Compound & Symmetry & Method & Result \\
\hline
ZrMnPd$_{6}$ & P4/mmm & DFT-r2SCAN & mean atoms-in-molecules (AIM) charge on Zr 1.82 e; mean atoms-in-molecules (AIM) charge on Mn 0.94 e; mean atoms-in-molecules (AIM) charge on Pd -0.46 e \\
Tl$_{3}$CaPu$_{2}$S$_{6}$ & C2/m & r2SCAN+rVV10 & mean atoms-in-molecules (AIM) charge on Tl 0.60 e; mean atoms-in-molecules (AIM) charge on Ca 1.51 e; mean atoms-in-molecules (AIM) charge on Pu 1.90 e; mean atoms-in-molecules (AIM) charge on S -1.18 e \\
Rb$_{3}$CeNd$_{2}$Se$_{6}$ & C2/m & r2SCAN+rVV10 & mean atoms-in-molecules (AIM) charge on Rb 0.79 e; mean atoms-in-molecules (AIM) charge on Ce 1.82 e; mean atoms-in-molecules (AIM) charge on Nd 1.89 e; mean atoms-in-molecules (AIM) charge on Se -1.33 e \\
CuNi$_{5}$Se$_{8}$ & F$\bar{4}$3m & DFT-r2SCAN & mean atoms-in-molecules (AIM) charge on Cu 0.44 e; mean atoms-in-molecules (AIM) charge on Ni 0.52 e; mean atoms-in-molecules (AIM) charge on Se -0.38 e \\
PbGdAgSe$_{3}$ & P2$_{1}$/m & r2SCAN+rVV10 & mean atoms-in-molecules (AIM) charge on Ag 0.17 e; mean atoms-in-molecules (AIM) charge on Pb 1.04 e; mean atoms-in-molecules (AIM) charge on Gd 1.83 e; mean atoms-in-molecules (AIM) charge on Se -1.01 e \\
K3VO(CO3)(O2)2 & Cm & DFT-r2SCAN & mean atoms-in-molecules (AIM) charge on K 0.89 e; mean atoms-in-molecules (AIM) charge on V 2.22 e; mean atoms-in-molecules (AIM) charge on C 2.34 e; mean atoms-in-molecules (AIM) charge on O -0.90 e \\
Na$_{2}$AgBi & Cmcm & r2SCAN+rVV10 & mean atoms-in-molecules (AIM) charge on Na 0.80 e; mean atoms-in-molecules (AIM) charge on Ag -0.38 e; mean atoms-in-molecules (AIM) charge on Bi -1.23 e \\
CePd2Ge & Pnma & DFT-r2SCAN & mean atoms-in-molecules (AIM) charge on Ce 1.53 e; mean atoms-in-molecules (AIM) charge on Pd -0.68 e; mean atoms-in-molecules (AIM) charge on Ge -0.18 e \\
Cr$_{3}$V(PO$_{4}$)$_{6}$ & P1 & r2SCAN+U & mean atoms-in-molecules (AIM) charge on Cr 2.25 e; mean atoms-in-molecules (AIM) charge on V 2.51 e; mean atoms-in-molecules (AIM) charge on P 3.91 e; mean atoms-in-molecules (AIM) charge on O -1.36 e \\
Zn2MnTa2O8 & C2/c & r2SCAN+U & mean atoms-in-molecules (AIM) charge on Zn 1.36 e; mean atoms-in-molecules (AIM) charge on Mn 1.62 e; mean atoms-in-molecules (AIM) charge on Ta 2.98 e; mean atoms-in-molecules (AIM) charge on O -1.29 e \\
AgZn7Ga4 & P-3m1 & DFT-r2SCAN & mean atoms-in-molecules (AIM) charge on Ag -0.19 e; mean atoms-in-molecules (AIM) charge on Zn 0.07 e; mean atoms-in-molecules (AIM) charge on Ga -0.07 e \\
Zr$_{3}$Cu$_{4}$Sn$_{2}$ & P$\bar{6}$2m & DFT-r2SCAN & mean atoms-in-molecules (AIM) charge on Zr 1.42 e; mean atoms-in-molecules (AIM) charge on Cu -0.49 e; mean atoms-in-molecules (AIM) charge on Sn -1.15 e \\